First-principles data

compound & space group & method & net magnetization [μ_B/atom] \\
\hline
Mo2NiP3 & P63/mmc, #194 & DFT-r2SCAN & 0.00 \\
Cd2(CN2)S & P-4m2, #115 & DFT-HSE06 & 0.00 \\